Computed values

We ran r2SCAN + transition-state theory with a kT/h prefactor on a near-interface oxygen vacancy at the Al2O3/In0.5Ga0.5As(001) interface with cation termination (0.1 Å into the In0.5Ga0.5As from interface 1, the upper cation-terminated (001) face of In0.5Ga0.5As against Al2O3, total charge +2, reaction: H in the O vacancy + H on a nearby anion → the vacancy + H2) (remark: one path at one site in one model; not checked against measurements) and found that its log10 of the ZPE-corrected forward rate constant in s⁻¹ at 125 °C is -3.2 and its log10 of the ZPE-corrected forward rate constant in s⁻¹ at 400 °C is 3.6.

When oxygen vacancy (V_O) close to the interface between amorphous HfO2 and amorphous SiO2 (model 2) (1.0 Å into the amorphous HfO2 from interface 1, total charge +1, reaction: H in the O vacancy → the vacancy + H on a nearby anion) is calculated with HISS + transition-state theory with a kT/h prefactor (remark: one path at one site in one model; not checked against measurements), the log10 of the ZPE-corrected forward rate constant in s⁻¹ at 125 °C is -20.3 and the log10 of the ZPE-corrected forward rate constant in s⁻¹ at 400 °C is -6.5.

When a silicon dangling bond back-bonded to three nitrogen atoms near the interface of Si3N4 on polar GaN faces (5.1 Å into the amorphous Si3N4 from interface 2, the N face, (000-1), of GaN against Si3N4, total charge 0, reaction: Si• + NH3 → Si-NH2 + H) is calculated with r2SCAN+rVV10 + transition-state theory with a kT/h prefactor (remark: one path at one site in one model; the bonds that change differ from those named; the released atom ends up bonded, not free; a carrier stays in the bands, so the reacting atoms have another charge; not checked against measurements), the log10 of the ZPE-corrected forward rate constant in s⁻¹ at 125 °C is 5.7, the log10 of the ZPE-corrected forward rate constant in s⁻¹ at 400 °C is 8.9, the log10 of the ZPE-corrected reverse rate constant in s⁻¹ at 125 °C is 5.9 and the log10 of the ZPE-corrected reverse rate constant in s⁻¹ at 400 °C is 9.0.

We ran HISS + transition-state theory with a kT/h prefactor on regular O site near the interface between amorphous In3GaZn2O8 and amorphous HfO2 on top of it (6.6 Å into the amorphous In3GaZn2O8 from interface 2, total charge +1, reaction: O-H → H on another O, sought towards the channel's middle) (remark: one path at one site in one model; may include a change elsewhere in the stack; not checked against measurements) and found that its log10 of the ZPE-corrected forward rate constant in s⁻¹ at 125 °C is -5.0, its log10 of the ZPE-corrected forward rate constant in s⁻¹ at 400 °C is 2.6, its log10 of the ZPE-corrected reverse rate constant in s⁻¹ at 125 °C is -6.0 and its log10 of the ZPE-corrected reverse rate constant in s⁻¹ at 400 °C is 2.0.

We ran r2SCAN+rVV10 + transition-state theory with a kT/h prefactor on a dangling bond on an Al atom bonded to three N, near Si3N4/polar-Al0.25Ga0.75N interfaces (0.7 Å into the Al0.25Ga0.75N from interface 1, the metal face, (0001), of Al0.25Ga0.75N against Si3N4, total charge 0, reaction: among the atoms of Al-H + HF, a step that breaks Al-H and N-H and forms H-H) (remark: one path at one site in one model; a more direct path may be much lower; not checked against measurements) and found that its log10 of the ZPE-corrected forward rate constant in s⁻¹ at 125 °C is 11.0, its log10 of the ZPE-corrected forward rate constant in s⁻¹ at 400 °C is 12.0, its log10 of the ZPE-corrected reverse rate constant in s⁻¹ at 125 °C is 7.9 and its log10 of the ZPE-corrected reverse rate constant in s⁻¹ at 400 °C is 10.2.

When an ordinary bond between two Si atoms close to where nitrided SiO2 meets the (001) face of silicon (1.2 Å into the Si from interface 1, total charge 0, reaction: Si-Si + H2S → Si-SH + H-Si) is calculated with r2SCAN+rVV10 + transition-state theory with a kT/h prefactor (remark: one path at one site in one model; not checked against measurements), the log10 of the ZPE-corrected forward rate constant in s⁻¹ at 125 °C is -8.6, the log10 of the ZPE-corrected forward rate constant in s⁻¹ at 400 °C is 0.4, the log10 of the ZPE-corrected reverse rate constant in s⁻¹ at 125 °C is 1.8 and the log10 of the ZPE-corrected reverse rate constant in s⁻¹ at 400 °C is 6.6.

When a near-interface Si dangling bond with three O back-bonds at SiO2/Si-strained Si0.75Ge0.25(001) (3.6 Å into the amorphous SiO2 from interface 2, total charge 0, reaction: Si-H + HF → Si-F + H2) is calculated with HSE06 + transition-state theory with a kT/h prefactor (remark: one path at one site in one model; not checked against measurements), the log10 of the ZPE-corrected forward rate constant in s⁻¹ at 125 °C is -7.3 and the log10 of the ZPE-corrected forward rate constant in s⁻¹ at 400 °C is 1.2.

When a C dangling bond with three Si back bonds near the interface of SiO2 on 4H-SiC{0001} polar faces (0.8 Å into the 4H-SiC from interface 2, the C face, (000-1), of 4H-SiC against SiO2, total charge 0, reaction: C-H + H′2 → C-H′ + HH′) is calculated with HISS + transition-state theory with a kT/h prefactor (remark: one path at one site in one model; the same calculation in HSE06 missed its lab check), the log10 of the ZPE-corrected forward rate constant in s⁻¹ at 125 °C is -33.1, the log10 of the ZPE-corrected forward rate constant in s⁻¹ at 400 °C is -14.1, the log10 of the ZPE-corrected reverse rate constant in s⁻¹ at 125 °C is -32.8 and the log10 of the ZPE-corrected reverse rate constant in s⁻¹ at 400 °C is -13.9.

When O vacancy near the amorphous HfO2/amorphous InGa3Zn2O8 interface (2.5 Å into the amorphous InGa3Zn2O8 from interface 1, total charge 0, reaction: the O vacancy + H2 → 2 H on its cations) is calculated with HISS + transition-state theory with a kT/h prefactor (remark: one path at one site in one model; not checked against measurements), the log10 of the ZPE-corrected forward rate constant in s⁻¹ at 125 °C is -4.2, the log10 of the ZPE-corrected forward rate constant in s⁻¹ at 400 °C is 3.0, the log10 of the ZPE-corrected reverse rate constant in s⁻¹ at 125 °C is -6.0 and the log10 of the ZPE-corrected reverse rate constant in s⁻¹ at 400 °C is 1.9.

When oxygen vacancy (V_O) close to the interface between amorphous SiO2 and amorphous InGaZnO4 (model 2) (2.3 Å into the amorphous InGaZnO4 from interface 1, total charge +1, reaction: H in the O vacancy → the vacancy + H on a nearby anion) is calculated with r2SCAN + transition-state theory with a kT/h prefactor (remark: one path at one site in one model; may include a change elsewhere in the stack; not checked against measurements), the log10 of the ZPE-corrected forward rate constant in s⁻¹ at 125 °C is -3.8 and the log10 of the ZPE-corrected forward rate constant in s⁻¹ at 400 °C is 3.2.

We ran RPBE + transition-state theory with a kT/h prefactor on Si dangling-bond defect of the N_2O≡Si type near the interface of Si4O5N2 on Si(001) (1.9 Å into the amorphous Si4O5N2 from interface 1, total charge 0, reaction: Si-H + H2O → Si-OH + H2) (remark: one path at one site in one model; not checked against measurements) and found that its log10 of the ZPE-corrected forward rate constant in s⁻¹ at 125 °C is -9.8, its log10 of the ZPE-corrected forward rate constant in s⁻¹ at 400 °C is -0.3, its log10 of the ZPE-corrected reverse rate constant in s⁻¹ at 125 °C is -18.0 and its log10 of the ZPE-corrected reverse rate constant in s⁻¹ at 400 °C is -5.2.

We ran HISS + transition-state theory with a kT/h prefactor on O vacancy near the amorphous HfO2/amorphous In2O3 interface (6.5 Å into the amorphous In2O3 from interface 1, total charge +2, reaction: H in the O vacancy + H on a nearby anion → the vacancy + H2) (remark: one path at one site in one model; may include a change elsewhere in the stack; the reactants have a lower arrangement; not checked against measurements) and found that its log10 of the ZPE-corrected forward rate constant in s⁻¹ at 125 °C is -0.4 and its log10 of the ZPE-corrected forward rate constant in s⁻¹ at 400 °C is 5.3.

We ran HISS + transition-state theory with a kT/h prefactor on a Si dangling bond with back-bonds to two Si and one Ge near the interface between the HfO2/SiO2 bilayer and Si0.5Ge0.5(001) pseudomorphic to Si (0.5 Å into the Si0.5Ge0.5 from interface 1, the upper (001) face of Si0.5Ge0.5 against SiO2, total charge 0, reaction: Si• + H2 → Si-H + H) (remark: one path at one site in one model; the bonds that change differ from those named; the released atom ends up bonded, not free; the same calculation in HSE06 missed its lab check) and found that its log10 of the ZPE-corrected forward rate constant in s⁻¹ at 125 °C is -4.8, its log10 of the ZPE-corrected forward rate constant in s⁻¹ at 400 °C is 2.7, its log10 of the ZPE-corrected reverse rate constant in s⁻¹ at 125 °C is -1.5 and its log10 of the ZPE-corrected reverse rate constant in s⁻¹ at 400 °C is 4.6.

We ran HISS + transition-state theory with a kT/h prefactor on a Ga dangling bond with two As and one O back-bond near the Al2O3/Ga-terminated GaAs(001) interface (0.8 Å into the GaAs from interface 1, the upper cation-terminated (001) face of GaAs against Al2O3, total charge +1, reaction: Ga-H + H on an anion → bare Ga + H2) (remark: one path at one site in one model; not checked against measurements) and found that its log10 of the ZPE-corrected forward rate constant in s⁻¹ at 125 °C is 3.2 and its log10 of the ZPE-corrected forward rate constant in s⁻¹ at 400 °C is 7.4.

When a regular Si-O bond near the interface of HfO2/SiO2 on Si0.75Ge0.25(001) strained to Si (0.5 Å into the amorphous SiO2 from interface 1, the upper (001) face of Si0.75Ge0.25 against SiO2, total charge 0, reaction: Si-O + H2O → Si-OH + H-O) is calculated with r2SCAN+rVV10 + transition-state theory with a kT/h prefactor (remark: one path at one site in one model; not checked against measurements), the log10 of the ZPE-corrected forward rate constant in s⁻¹ at 125 °C is -19.5 and the log10 of the ZPE-corrected forward rate constant in s⁻¹ at 400 °C is -6.1.

When a near-interface oxygen vacancy in the a-Al2O3/ZnO(11-20) stack (3.8 Å into the ZnO from interface 1, total charge +1, reaction: H in the O vacancy → the vacancy + H on a nearby anion) is calculated with HISS + transition-state theory with a kT/h prefactor (remark: one path at one site in one model; not checked against measurements), the log10 of the ZPE-corrected forward rate constant in s⁻¹ at 125 °C is -16.2 and the log10 of the ZPE-corrected forward rate constant in s⁻¹ at 400 °C is -4.1.

When a near-interfacial V_O center in the Al2O3 (amorphous)/β-Ga2O3(-201) stack (1.1 Å into the β-Ga2O3 from interface 1, total charge +1, reaction: H in the O vacancy → the vacancy + H on a nearby anion) is calculated with HISS + transition-state theory with a kT/h prefactor (remark: one path at one site in one model; not checked against measurements), the log10 of the ZPE-corrected forward rate constant in s⁻¹ at 125 °C is -8.5 and the log10 of the ZPE-corrected forward rate constant in s⁻¹ at 400 °C is 0.4.

When the •Si≡Si3 defect near the HfSiO4/Si(001) interface (0.5 Å into the Si from interface 2, the lower (001) face of Si against HfSiO4, total charge 0, reaction: Si• + H2 → Si-H + H) is calculated with r2SCAN+rVV10 + transition-state theory with a kT/h prefactor (remark: one path at one site in one model; the released atom ends up bonded, not free; an end point may not be fully relaxed; more than one step, with one saddle converged; the same calculation in HSE06 missed its lab check), the log10 of the ZPE-corrected forward rate constant in s⁻¹ at 125 °C is 1.8 and the log10 of the ZPE-corrected forward rate constant in s⁻¹ at 400 °C is 6.6.

We ran HISS + transition-state theory with a kT/h prefactor on an O vacancy near the interface of SiO2 on the polar faces of GaN (1.2 Å into the amorphous SiO2 from interface 1, the Ga face, (0001), of GaN against SiO2, total charge +1, reaction: H in the O vacancy → the vacancy + H on a nearby anion) (remark: one path at one site in one model; not checked against measurements) and found that its log10 of the ZPE-corrected forward rate constant in s⁻¹ at 125 °C is -20.3 and its log10 of the ZPE-corrected forward rate constant in s⁻¹ at 400 °C is -6.5.

When regular Ge–Ge bond near the Ge(001)/GeO2 interface (1.1 Å into the Ge from interface 1, total charge 0, reaction: Ge-Ge + H2 → Ge-H + H-Ge) is calculated with r2SCAN+rVV10 + transition-state theory with a kT/h prefactor (remark: one path at one site in one model; the reactants have a lower arrangement; not checked against measurements), the log10 of the ZPE-corrected forward rate constant in s⁻¹ at 125 °C is -12.6 and the log10 of the ZPE-corrected forward rate constant in s⁻¹ at 400 °C is -2.0.

When normal In-O bond near the interface of a-Al2O3 on a-InGaZnO4 (2.0 Å into the amorphous InGaZnO4 from interface 1, total charge 0, reaction: In-O + H2O → In-OH + H-O) is calculated with RPBE + transition-state theory with a kT/h prefactor (remark: one path at one site in one model; the bonds that change differ from those named; not checked against measurements), the log10 of the ZPE-corrected forward rate constant in s⁻¹ at 125 °C is 9.0, the log10 of the ZPE-corrected forward rate constant in s⁻¹ at 400 °C is 10.9, the log10 of the ZPE-corrected reverse rate constant in s⁻¹ at 125 °C is 7.7 and the log10 of the ZPE-corrected reverse rate constant in s⁻¹ at 400 °C is 10.0.

When a regular O atom near the interface of amorphous HfO2 on amorphous InGaZnO4 (1.8 Å into the amorphous HfO2 from interface 2, total charge +1, reaction: O-H → H on another O, sought towards the channel's middle) is calculated with HSE06 + transition-state theory with a kT/h prefactor (remark: one path at one site in one model; not checked against measurements), the log10 of the ZPE-corrected forward rate constant in s⁻¹ at 125 °C is 3.9 and the log10 of the ZPE-corrected forward rate constant in s⁻¹ at 400 °C is 7.8.

When a near-interface Si dangling bond with three O back-bonds at SiO2/Si-strained Si0.5Ge0.5(001) (3.6 Å into the amorphous SiO2 from interface 2, total charge 0, reaction: Si• + H2O → Si-OH + H) is calculated with RPBE + transition-state theory with a kT/h prefactor (remark: one path at one site in one model; an end point may not be fully relaxed; the path dips below its start; not checked against measurements), the log10 of the ZPE-corrected forward rate constant in s⁻¹ at 125 °C is 8.2 and the log10 of the ZPE-corrected forward rate constant in s⁻¹ at 400 °C is 10.4.

When an O vacancy near the interface between amorphous HfO2 and monolayer WSe2, HfO2 on top (3.2 Å into the amorphous HfO2 from interface 1, total charge +1, reaction: H in the O vacancy → the vacancy + H on a nearby anion) is calculated with HSE06+D3(BJ) + transition-state theory with a kT/h prefactor (remark: one path at one site in one model; not checked against measurements), the log10 of the ZPE-corrected forward rate constant in s⁻¹ at 125 °C is -13.1 and the log10 of the ZPE-corrected forward rate constant in s⁻¹ at 400 °C is -2.3.